Relaxed structures from a DFT study of a Si vacancy near the interface of Si3N4 on Si(111)

They can include metastable forms and reference structures, such as a clean host or a free molecule. Learned potentials proposed many of the starting structures, and made any amorphous part.

A periodic cell (H25N83Si171, charge -3, net moment 1 μB), relaxed in r2SCAN:
279
Lattice="11.5491 0 0 0 13.3358 0 -0.9832 0.6514 26.3475" pbc="T T T"
Si 1.611 3.399 0.504
Si 7.422 6.524 0.456
Si 11.138 6.7 0.471
Si 3.612 6.938 0.57
Si 11.223 0.322 0.748
Si 5.273 3.614 0.713
Si 1.784 10.196 0.657
Si 5.683 10.218 0.716
Si 3.494 0.197 0.782
Si 9.32 10.252 0.93
Si 9.339 3.399 1.007
Si 7.491 0.197 1.158
Si 1.636 5.703 1.186
Si 11.319 9.016 1.282
Si 7.472 8.871 1.4
Si 5.439 5.777 1.536
Si 3.68 9.113 1.465
Si 1.575 12.407 1.508
Si 3.483 2.394 1.583
Si 7.257 2.49 1.625
Si 9.315 5.681 1.598
Si 5.466 12.415 1.558
Si 11.32 2.425 1.733
Si 9.431 12.431 1.824
Si 1.657 5.71 3.672
Si 11.326 9.034 3.724
Si 7.448 9 3.807
Si 3.633 9.068 3.828
Si 3.552 2.407 3.926
Si 9.339 5.736 3.943
Si 5.504 5.769 3.9
Si 1.629 12.412 3.883
Si 5.481 12.429 3.904
Si 7.375 2.445 3.965
Si 11.297 2.403 4.044
Si 9.422 12.407 4.106
Si 3.55 4.64 4.634
Si 1.686 7.921 4.555
Si 9.404 7.976 4.633
Si 3.569 11.286 4.633
Si 7.415 11.266 4.629
Si 5.476 1.308 4.74
Si 7.405 4.651 4.746
Si 11.303 4.653 4.673
Si 5.523 7.975 4.697
Si 11.332 11.224 4.71
Si 1.664 1.276 4.763
Si 9.32 1.325 4.773
Si 3.572 4.63 7.011
Si 11.27 4.632 7.044
Si 1.705 7.905 6.953
Si 5.522 7.948 7.048
Si 9.367 7.954 6.993
Si 3.593 11.289 6.981
Si 7.401 11.298 7.009
Si 1.669 1.294 7.11
Si 5.497 1.346 7.09
Si 9.322 1.313 7.124
Si 7.402 4.668 7.091
Si -0.231 11.277 7.054
Si 1.697 10.139 7.743
Si 9.348 10.188 7.731
Si -0.244 6.853 7.789
Si 5.493 10.18 7.823
Si 3.606 13.491 7.819
Si 1.64 3.537 7.865
Si 9.318 3.535 7.889
Si 5.484 3.567 7.927
Si 3.607 6.813 7.851
Si 7.45 6.883 7.874
Si -0.274 13.528 7.852
Si 7.381 13.522 7.889
Si -0.248 6.799 10.145
Si 1.764 10.092 10.072
Si 9.333 10.188 10.057
Si 1.616 3.533 10.249
Si 3.955 6.495 10.186
Si 7.117 6.728 10.198
Si 5.506 10.158 10.191
Si -0.267 13.547 10.223
Si 3.614 13.494 10.156
Si 9.275 3.534 10.271
Si 5.385 3.923 10.309
Si 7.353 13.585 10.287
Si -0.243 9.076 10.699
Si 3.628 2.417 10.805
Si 9.229 5.818 10.843
Si 3.643 8.822 10.807
Si 7.455 8.982 10.797
Si 1.698 12.355 10.857
Si 9.332 12.402 10.866
Si 1.773 5.788 10.96
Si -0.331 2.462 11.096
Si 7.283 2.515 11.146
Si 5.459 12.363 11.099
Si -0.274 9.075 12.99
Si 3.602 2.395 13.112
Si 3.52 8.993 13.128
Si 7.376 9.054 13.125
Si 9.317 5.805 13.178
Si 1.679 12.447 13.194
Si 9.369 12.35 13.189
Si 1.808 5.79 13.367
Si -0.304 2.572 13.526
Si 5.629 5.722 13.485
Si 5.402 12.326 13.541
Si 7.44 2.375 13.626
Si 9.353 8.049 13.854
Si -0.201 11.254 13.859
Si 1.672 1.374 13.992
Si 1.544 8.049 14.042
Si 5.454 8.009 14.023
Si 7.444 11.224 13.992
Si 3.715 4.522 14.106
Si -0.251 5.054 14.148
Si 3.397 11.095 14.127
Si 9.512 1.083 14.261
Si 5.309 1.233 14.311
Si 7.574 4.725 14.383
H 7.633 11.046 15.471
N 9.676 8.235 15.585
N 5.43 8.78 15.605
N 0.141 11.223 15.615
N 1.938 1.451 15.718
N 3.521 3.871 15.705
H 7.13 2.143 15.788
N -0.537 5.878 15.804
N 1.041 8.432 15.788
N 3.001 10.461 15.8
N 9.847 13.599 15.845
H 9.393 9.145 15.941
N 4.768 1.235 16.07
N 8.105 4.817 16.089
H 6.231 8.521 16.177
H 1.537 0.75 16.34
Si 3.322 2.238 16.302
Si -0.423 7.618 16.278
Si 1.331 10.107 16.295
H -0.294 3.137 16.61
Si 9.741 5.007 16.628
Si 4.311 9.588 16.6
Si -0.589 12.405 16.63
N 7.18 2.232 16.806
N 10.306 3.387 16.858
Si 8.766 13.377 17.178
Si 7.121 3.926 17.272
Si 4.033 4.37 17.276
N 7.046 13.014 17.272
Si 5.941 1.156 17.352
H 3.238 7.64 17.479
H 8.18 7.791 17.533
N 5.632 4.545 17.58
H 2.013 5.446 17.648
H 3.52 12.437 17.574
N 5.219 10.579 17.679
N 9.671 11.915 17.651
N 0.647 13.05 17.72
N 3.671 8.511 17.774
N 3.227 2.853 17.9
N 2.946 5.516 18.041
N 10.842 8.161 18.041
N 1.006 10.4 18.014
Si 6.616 11.507 18.028
H 0.334 0.569 18.171
N 9.642 5.788 18.178
Si 9.668 2.716 18.28
N 9.402 1.041 18.43
Si 9.295 7.409 18.389
N 7.855 10.358 18.523
N 3.224 12.17 18.509
N 8.193 3.594 18.656
Si 1.555 11.939 18.694
H 10.329 5.448 18.842
N 5.139 1.434 19.017
Si 0.092 9.341 19.021
Si 9.251 11.219 19.118
H 0.185 3.491 19.161
Si 4.457 11.158 19.165
Si 4.44 8.376 19.281
Si 3.761 2.544 19.445
N -0.575 2.884 19.44
N 6.134 8.112 19.369
H 7.346 1.078 19.549
N 5.894 12.063 19.488
Si 3.082 5.569 19.742
Si 7.354 9.25 19.668
Si 8.708 0.669 19.933
H 1.631 1.745 19.922
N 8.485 7.775 19.988
N 10.351 10.165 19.998
N 3.71 7.123 20.14
Si 7.805 4.177 20.173
Si 5.592 13.585 20.164
N 4.06 4.152 20.284
N 6.617 5.413 20.294
N 4.13 9.812 20.254
N 8.6 12.329 20.301
N 1.184 9.001 20.351
N 1.51 11.971 20.436
N 2.439 1.963 20.501
N 1.523 6.106 20.536
Si 6.839 7.012 20.465
Si 2.204 7.687 20.821
H 9.091 7.88 20.809
Si 10.385 3.156 21.003
N 9.291 4.514 20.951
N 9.186 1.808 21.161
N 6.783 3.237 21.237
Si 5.511 4.407 21.218
N 7.205 9.934 21.207
N 4.375 12.971 21.266
Si 1.365 10.493 21.361
N 6.58 0.653 21.569
Si 2.773 12.516 21.611
Si 7.741 11.553 21.696
N 0.344 3.913 21.799
Si 10.217 10.112 21.772
Si 0.669 5.575 21.911
Si 7.622 1.958 21.971
Si 3.774 9.648 22.021
N 6.535 7.357 22.139
Si 2.072 1.953 22.211
N 2.748 10.936 22.327
N 2.737 8.258 22.369
Si 9.432 5.038 22.535
N -0.836 6.21 22.529
Si 6.607 8.978 22.539
N 0.152 10.449 22.51
N 9.12 11.176 22.589
Si 5.494 13.143 22.57
N 9.615 8.706 22.749
N 2.426 13.668 22.776
N 5.188 4.992 22.864
N 6.531 11.891 23
H 2.615 5.495 23.108
N 5.082 9.551 23.058
N 0.597 1.913 23.198
N 3.333 2.692 23.248
N 8.058 5.513 23.326
N 1.694 5.894 23.29
N 9.957 3.623 23.424
Si 6.459 6.116 23.387
Si 0.104 3.52 23.5
N 7.821 1.905 23.67
Si 10.486 7.486 23.651
Si 1.982 7.557 23.773
Si 8.909 9.932 23.782
Si 3.301 1.074 24.033
Si 4.392 3.858 23.999
N 4.969 13.913 24.012
N 0.432 8.222 24.123
N 7.292 9.538 24.073
Si 5.946 10.657 24.067
Si 0.199 9.961 24.17
Si 6.363 1.534 24.562
Si 9.124 2.677 24.599
Si 0.588 1.707 24.91
N 5.607 2.993 24.862
N 10.178 10.176 24.889
Si 8.35 5.715 25.013
H 3.916 7.98 24.969
H 2.042 11.197 24.97
N 6.725 6.461 25.148
N 9.68 6.89 25.126
N 0.643 3.488 25.169
H 6.283 3.668 25.219
N 2.967 7.676 25.169
H 4.958 12.262 25.219
H 3.341 5.554 25.32
N 1.136 10.85 25.261
H 10.134 11.086 25.33
N 2.167 0.992 25.386
N 10.349 1.473 25.359
N 3.87 4.693 25.389
N 5.056 11.257 25.37
N 8.533 4.044 25.601
H 7.683 13.346 25.615
H 8.149 11.297 25.837
N 7.072 0.776 25.868

A periodic cell (H25N83Si171, charge +2), relaxed in HSE06:
279
Lattice="11.5491 0 0 0 13.3358 0 -0.9832 0.6514 26.3475" pbc="T T T"
Si 1.595 3.382 0.494
Si 7.414 6.488 0.455
Si 11.116 6.674 0.482
Si 3.595 6.912 0.571
Si 11.211 0.305 0.719
Si 5.264 3.589 0.697
Si 1.768 10.173 0.653
Si 5.678 10.203 0.709
Si 3.475 0.179 0.763
Si 9.3 10.226 0.922
Si 9.33 3.377 1
Si 7.474 0.182 1.151
Si 1.619 5.678 1.188
Si 11.295 8.992 1.24
Si 7.457 8.836 1.38
Si 3.67 9.091 1.444
Si 5.423 5.745 1.532
Si 1.555 12.386 1.481
Si 5.45 12.401 1.548
Si 3.468 2.375 1.563
Si 7.241 2.475 1.611
Si 9.287 5.647 1.62
Si 11.308 2.4 1.713
Si 9.417 12.412 1.791
Si 1.618 5.676 3.665
Si 11.289 8.994 3.702
Si 3.606 9.035 3.8
Si 7.417 8.966 3.781
Si 3.518 2.374 3.909
Si 5.467 5.725 3.901
Si 1.596 12.379 3.852
Si 5.452 12.396 3.89
Si 7.35 2.407 3.955
Si 11.269 2.368 4.02
Si 9.269 5.683 3.976
Si 9.398 12.374 4.072
Si 1.657 7.89 4.519
Si 3.517 4.601 4.627
Si 11.257 4.615 4.646
Si 9.361 7.933 4.618
Si 7.392 11.234 4.586
Si 3.537 11.251 4.59
Si 1.632 1.239 4.733
Si 5.446 1.283 4.709
Si 9.296 1.287 4.74
Si 5.492 7.939 4.665
Si 11.299 11.186 4.676
Si 7.317 4.578 4.812
Si 1.649 7.886 6.91
Si 3.551 11.228 6.927
Si 3.479 4.575 7.022
Si 11.198 4.6 7.004
Si 5.479 7.941 7.016
Si 9.336 7.915 6.979
Si 11.28 11.243 7.017
Si 7.378 11.257 6.959
Si 5.445 1.242 7.073
Si 1.64 1.252 7.075
Si 9.307 1.258 7.085
Si 7.267 4.531 7.22
Si 1.656 10.111 7.702
Si 9.311 10.155 7.714
Si 1.548 3.496 7.829
Si -0.277 6.812 7.751
Si 3.567 6.794 7.774
Si 7.383 6.811 7.783
Si 5.465 10.169 7.785
Si 3.557 13.409 7.771
Si 7.376 13.472 7.843
Si 11.256 13.489 7.829
Si 9.279 3.467 7.861
Si 5.263 3.388 8.041
Si 1.694 10.182 10.017
Si 9.341 10.184 10.035
Si -0.241 6.836 10.093
Si 3.575 6.787 10.138
Si 7.452 6.838 10.116
Si 5.484 10.191 10.144
Si 3.657 13.513 10.091
Si 1.68 3.546 10.189
Si 9.389 3.491 10.217
Si 7.363 13.443 10.232
Si -0.243 13.549 10.194
Si 3.82 2.499 10.551
Si -0.247 9.1 10.727
Si 9.374 5.742 10.904
Si 3.567 9.036 10.855
Si 7.429 9.09 10.868
Si 1.725 12.412 10.861
Si 9.397 12.382 10.914
Si 1.662 5.761 11.025
Si -0.225 2.422 11.142
Si 5.447 12.358 11.123
Si 5.542 6.084 11.236
Si 7.808 2.13 11.316
Si 3.775 2.439 12.951
Si -0.245 9.105 13.011
Si 9.4 5.831 13.212
Si 3.484 9.069 13.164
Si 7.438 9.115 13.179
Si 9.415 12.36 13.229
Si 1.705 12.467 13.185
Si 1.798 5.831 13.404
Si 5.418 12.329 13.549
Si -0.222 2.598 13.559
Si 5.638 5.756 13.594
Si 7.564 2.302 13.693
Si 1.784 1.407 13.895
Si 9.404 8.073 13.893
Si -0.163 11.275 13.9
Si 5.461 8.169 14.014
Si 7.474 11.281 14.031
Si 3.67 4.504 14.058
Si 1.546 8.081 14.097
Si -0.216 5.057 14.235
Si 3.403 11.144 14.19
Si 9.647 1.059 14.333
Si 5.375 1.232 14.307
Si 7.703 4.677 14.356
H 7.644 11.074 15.497
N 2.07 1.452 15.603
N 3.57 3.894 15.647
N 9.703 8.232 15.603
N 5.406 8.719 15.639
N 0.176 11.235 15.626
H 7.114 2.155 15.803
N -0.521 5.88 15.833
N 1.054 8.443 15.802
N 3.02 10.468 15.815
N 9.892 13.583 15.878
N 4.847 1.261 16.024
N 8.127 4.814 16.04
H 9.374 9.107 15.997
H 1.665 0.73 16.2
H 6.165 8.384 16.228
Si 3.408 2.258 16.265
Si -0.404 7.629 16.337
Si 1.347 10.12 16.334
H -0.263 3.207 16.729
Si 9.748 5.014 16.668
Si 4.317 9.592 16.651
Si -0.543 12.399 16.688
N 7.196 2.258 16.81
N 10.299 3.391 16.859
Si 8.796 13.361 17.216
Si 7.126 3.95 17.267
Si 4.045 4.408 17.26
N 7.072 13.015 17.265
Si 5.982 1.157 17.374
N 5.652 4.632 17.46
H 3.244 7.641 17.518
H 8.217 7.887 17.54
H 3.544 12.425 17.595
H 2.009 5.439 17.661
N 5.24 10.583 17.691
N 9.703 11.913 17.681
N 0.711 13.069 17.708
N 3.292 2.875 17.846
N 3.672 8.518 17.798
N 2.949 5.531 18.025
N 0.998 10.419 18.023
H 0.41 0.599 18.146
N 10.862 8.167 18.05
Si 6.636 11.513 18.051
N 9.605 5.822 18.175
Si 9.653 2.721 18.298
N 9.399 1.048 18.444
Si 9.296 7.446 18.417
N 7.872 10.366 18.534
N 3.244 12.156 18.523
N 8.185 3.629 18.644
Si 1.58 11.945 18.718
N 5.144 1.433 18.993
H 10.026 5.36 18.972
Si 0.104 9.35 19.05
H 0.155 3.528 19.179
Si 4.476 11.164 19.203
Si 9.261 11.218 19.154
Si 4.449 8.389 19.311
Si 3.772 2.564 19.429
N -0.596 2.905 19.441
N 6.141 8.12 19.372
H 7.339 1.079 19.538
N 5.912 12.076 19.489
Si 3.085 5.582 19.741
Si 7.358 9.259 19.683
H 1.679 1.656 19.92
Si 8.697 0.672 19.954
N 8.487 7.783 20.002
N 10.358 10.155 20.014
N 3.713 7.129 20.146
N 4.076 4.164 20.248
Si 7.796 4.183 20.184
Si 5.592 13.593 20.166
N 6.611 5.42 20.288
N 4.141 9.818 20.275
N 8.607 12.332 20.322
N 1.201 9.007 20.353
N 1.513 11.969 20.446
N 2.456 1.999 20.477
N 1.536 6.108 20.539
Si 6.835 7.019 20.476
Si 2.212 7.689 20.837
H 9.085 7.888 20.827
N 9.289 4.531 20.939
Si 10.376 3.163 21.015
N 9.171 1.826 21.16
N 6.775 3.243 21.229
Si 5.509 4.417 21.219
N 7.212 9.937 21.218
N 4.379 12.953 21.254
Si 1.367 10.489 21.378
N 6.572 0.664 21.563
Si 2.776 12.514 21.617
Si 7.75 11.548 21.718
N 0.334 3.917 21.791
Si 10.219 10.096 21.794
Si 0.666 5.577 21.907
Si 7.61 1.969 21.976
Si 3.77 9.652 22.042
N 6.534 7.358 22.147
Si 2.079 1.978 22.197
N 2.746 10.942 22.339
N 2.725 8.265 22.385
Si 9.432 5.042 22.531
N -0.837 6.207 22.538
Si 6.607 8.981 22.549
N 0.155 10.428 22.525
N 9.129 11.165 22.606
Si 5.494 13.143 22.565
N 9.612 8.696 22.769
N 2.431 13.693 22.751
N 5.189 4.987 22.867
N 6.538 11.898 23.003
H 2.606 5.493 23.106
N 5.084 9.557 23.067
N 0.606 1.93 23.187
N 3.332 2.704 23.247
N 8.056 5.512 23.326
N 1.686 5.887 23.286
N 9.949 3.615 23.407
Si 6.458 6.113 23.388
Si 0.098 3.53 23.493
N 7.805 1.911 23.673
Si 10.479 7.473 23.668
Si 1.967 7.544 23.781
Si 8.906 9.923 23.795
Si 3.297 1.086 24.018
Si 4.393 3.858 24.002
N 4.962 13.913 24.004
N 7.288 9.54 24.083
Si 5.949 10.663 24.069
N 0.42 8.205 24.151
Si 0.185 9.94 24.183
Si 6.35 1.533 24.562
Si 9.121 2.672 24.588
Si 0.588 1.712 24.892
N 5.594 2.99 24.888
N 10.167 10.168 24.921
Si 8.347 5.698 25.006
H 3.89 7.973 24.982
H 2.015 11.199 24.971
N 9.671 6.869 25.149
N 0.625 3.488 25.168
H 6.281 3.663 25.221
N 6.726 6.445 25.158
N 2.953 7.641 25.183
H 4.939 12.256 25.217
H 3.362 5.568 25.323
N 1.125 10.827 25.273
H 10.133 11.107 25.299
N 2.16 0.992 25.377
N 10.349 1.472 25.35
N 3.87 4.695 25.393
N 5.065 11.257 25.382
N 8.533 4.035 25.603
H 7.645 13.325 25.609
H 8.122 11.268 25.836
N 7.057 0.77 25.869

A periodic cell (H25N83Si171, charge +1, net moment 1 μB), relaxed in HSE06:
279
Lattice="11.5491 0 0 0 13.3358 0 -0.9832 0.6514 26.3475" pbc="T T T"
Si 1.591 3.378 0.499
Si 7.41 6.486 0.459
Si 11.112 6.671 0.49
Si 3.591 6.908 0.575
Si 11.209 0.302 0.722
Si 5.261 3.586 0.699
Si 1.765 10.168 0.658
Si 5.677 10.2 0.71
Si 3.474 0.175 0.764
Si 9.299 10.222 0.93
Si 9.325 3.374 1.002
Si 7.471 0.18 1.153
Si 1.614 5.674 1.195
Si 11.293 8.986 1.258
Si 7.454 8.834 1.39
Si 3.669 9.087 1.448
Si 5.42 5.74 1.539
Si 1.553 12.383 1.484
Si 3.465 2.371 1.566
Si 7.238 2.473 1.618
Si 9.28 5.642 1.628
Si 5.448 12.397 1.551
Si 11.303 2.396 1.718
Si 9.414 12.41 1.798
Si 1.611 5.669 3.674
Si 11.283 8.987 3.716
Si 3.603 9.028 3.805
Si 7.411 8.963 3.793
Si 3.512 2.369 3.91
Si 5.46 5.717 3.909
Si 1.592 12.374 3.855
Si 5.448 12.394 3.894
Si 7.339 2.404 3.963
Si 11.259 2.364 4.027
Si 9.251 5.672 3.988
Si 9.392 12.373 4.08
Si 1.655 7.883 4.528
Si 3.508 4.594 4.635
Si 9.352 7.923 4.628
Si 3.534 11.245 4.593
Si 7.386 11.232 4.6
Si 1.624 1.235 4.736
Si 5.436 1.277 4.719
Si 11.244 4.611 4.655
Si 5.487 7.931 4.675
Si 11.294 11.183 4.683
Si 9.285 1.286 4.753
Si 7.3 4.568 4.845
Si 1.647 7.875 6.92
Si 3.545 11.219 6.93
Si 3.476 4.557 7.025
Si 11.174 4.592 7.014
Si 5.475 7.931 7.027
Si 9.325 7.906 6.99
Si 11.274 11.238 7.023
Si 7.372 11.263 6.975
Si 1.629 1.247 7.078
Si 5.433 1.245 7.077
Si 9.29 1.26 7.101
Si 7.227 4.506 7.259
Si 1.651 10.102 7.705
Si 9.305 10.148 7.718
Si 1.533 3.496 7.824
Si -0.283 6.805 7.757
Si 3.564 6.777 7.782
Si 7.374 6.794 7.799
Si 5.463 10.162 7.791
Si 3.549 13.401 7.768
Si 11.244 13.486 7.833
Si 9.257 3.467 7.891
Si 7.357 13.48 7.873
Si 5.208 3.358 8.125
Si 1.707 10.176 10.021
Si 9.355 10.193 10.039
Si -0.228 6.835 10.1
Si 3.603 6.757 10.148
Si 7.462 6.843 10.131
Si 3.653 13.516 10.087
Si 1.693 3.527 10.18
Si 9.384 3.478 10.248
Si 5.493 10.193 10.151
Si -0.252 13.548 10.199
Si 7.378 13.496 10.265
Si 3.844 2.517 10.487
Si -0.237 9.097 10.721
Si 1.723 12.412 10.85
Si 9.388 5.738 10.896
Si 3.584 9.017 10.852
Si 7.447 9.095 10.863
Si 9.376 12.39 10.9
Si 1.674 5.747 11.014
Si -0.221 2.435 11.121
Si 5.459 12.375 11.107
Si 5.576 6.025 11.236
Si 7.639 2.28 11.295
Si 3.799 2.455 12.913
Si -0.246 9.11 13.006
Si 9.395 5.829 13.208
Si 3.493 9.066 13.163
Si 7.438 9.119 13.174
Si 9.411 12.375 13.218
Si 1.707 12.47 13.174
Si 1.8 5.828 13.395
Si -0.221 2.592 13.54
Si 5.419 12.342 13.536
Si 5.646 5.769 13.604
Si 7.573 2.309 13.688
Si 1.798 1.419 13.862
Si 9.404 8.072 13.887
Si -0.167 11.285 13.89
Si 3.683 4.508 14.047
Si 5.469 8.163 14.017
Si 7.475 11.288 14.02
Si 1.549 8.082 14.085
Si -0.215 5.052 14.223
Si 3.41 11.149 14.177
Si 9.628 1.077 14.329
Si 5.395 1.25 14.295
Si 7.698 4.669 14.361
H 7.639 11.083 15.489
N 2.083 1.456 15.576
N 3.577 3.895 15.64
N 9.706 8.233 15.6
N 5.419 8.742 15.637
N 0.175 11.237 15.621
H 7.144 2.152 15.806
N -0.515 5.881 15.83
N 1.058 8.445 15.797
N 3.022 10.475 15.811
N 9.896 13.589 15.877
N 4.854 1.266 16.019
N 8.13 4.82 16.048
H 9.39 9.117 15.984
H 1.69 0.716 16.157
H 6.188 8.428 16.222
Si 3.414 2.259 16.251
Si -0.4 7.628 16.326
Si 1.348 10.123 16.323
Si 4.321 9.601 16.643
H -0.265 3.199 16.711
Si 9.752 5.017 16.663
Si -0.542 12.405 16.677
N 7.208 2.256 16.814
N 10.303 3.395 16.863
Si 8.801 13.367 17.212
Si 7.133 3.949 17.266
Si 4.048 4.404 17.252
N 7.076 13.018 17.268
Si 5.986 1.162 17.365
N 5.654 4.621 17.471
H 3.246 7.649 17.508
H 8.217 7.884 17.538
H 3.547 12.428 17.596
H 2.015 5.444 17.651
N 5.242 10.587 17.694
N 9.709 11.917 17.681
N 0.717 13.067 17.7
N 3.29 2.872 17.839
N 3.677 8.524 17.792
N 2.954 5.528 18.021
N 10.865 8.169 18.047
N 1.003 10.419 18.018
Si 6.639 11.517 18.05
H 0.438 0.61 18.123
N 9.611 5.823 18.175
Si 9.657 2.723 18.297
N 9.403 1.05 18.446
Si 9.301 7.447 18.41
N 7.874 10.369 18.533
N 3.247 12.159 18.525
N 8.19 3.63 18.648
Si 1.581 11.945 18.712
N 5.146 1.435 18.991
H 10.058 5.37 18.962
Si 0.106 9.352 19.043
H 0.158 3.529 19.18
Si 4.48 11.166 19.201
Si 9.265 11.222 19.15
Si 4.451 8.391 19.304
Si 3.774 2.564 19.419
N -0.592 2.906 19.444
N 6.143 8.121 19.371
H 7.342 1.082 19.54
N 5.916 12.076 19.492
Si 3.087 5.582 19.735
Si 7.361 9.259 19.679
H 1.674 1.672 19.916
Si 8.7 0.674 19.952
N 8.489 7.785 19.998
N 10.361 10.157 20.013
N 3.713 7.131 20.14
N 4.077 4.164 20.246
Si 7.799 4.185 20.184
Si 5.594 13.596 20.163
N 6.614 5.421 20.29
N 4.143 9.818 20.273
N 8.609 12.334 20.321
N 1.202 9.008 20.351
N 1.514 11.969 20.442
N 2.456 2 20.474
N 1.538 6.107 20.538
Si 6.839 7.021 20.474
Si 2.213 7.69 20.834
H 9.087 7.89 20.823
N 9.29 4.531 20.944
Si 10.377 3.163 21.015
N 9.173 1.825 21.162
N 6.777 3.245 21.23
Si 5.51 4.418 21.216
N 7.213 9.937 21.215
N 4.38 12.955 21.251
Si 1.368 10.49 21.374
N 6.571 0.667 21.563
Si 2.776 12.515 21.612
Si 7.75 11.548 21.714
N 0.336 3.917 21.795
Si 10.22 10.097 21.791
Si 0.668 5.577 21.909
Si 7.612 1.97 21.975
Si 3.771 9.652 22.038
N 6.536 7.359 22.146
Si 2.079 1.978 22.194
N 2.747 10.943 22.335
N 2.727 8.265 22.383
Si 9.433 5.041 22.535
N -0.835 6.205 22.542
Si 6.607 8.982 22.546
N 0.156 10.429 22.523
N 9.129 11.165 22.603
Si 5.494 13.143 22.562
N 2.43 13.692 22.748
N 9.614 8.695 22.767
N 5.189 4.988 22.865
N 6.538 11.898 23
H 2.611 5.496 23.103
N 5.084 9.558 23.064
N 0.606 1.928 23.188
N 3.332 2.703 23.246
N 8.057 5.513 23.328
N 1.69 5.888 23.285
N 9.949 3.614 23.41
Si 6.458 6.113 23.388
Si 0.098 3.528 23.495
N 7.806 1.909 23.673
Si 10.479 7.473 23.671
Si 1.969 7.544 23.78
Si 8.906 9.923 23.792
Si 3.296 1.085 24.017
Si 4.393 3.857 24.001
N 4.961 13.912 24.003
N 0.422 8.205 24.148
N 7.288 9.54 24.079
Si 5.949 10.663 24.067
Si 0.185 9.94 24.182
Si 6.35 1.531 24.561
Si 9.12 2.671 24.591
Si 0.587 1.71 24.894
N 5.594 2.988 24.882
N 10.167 10.164 24.917
Si 8.345 5.699 25.01
H 3.891 7.967 24.988
H 2.013 11.195 24.978
N 0.625 3.486 25.169
H 6.278 3.66 25.224
N 6.724 6.446 25.158
N 9.669 6.869 25.152
N 2.952 7.64 25.184
H 4.942 12.254 25.22
H 3.36 5.564 25.323
N 1.122 10.824 25.276
H 10.13 11.095 25.313
N 2.159 0.989 25.375
N 10.348 1.47 25.351
N 3.87 4.692 25.392
N 5.065 11.254 25.381
N 8.53 4.034 25.604
H 7.647 13.327 25.613
H 8.124 11.26 25.842
N 7.054 0.769 25.87
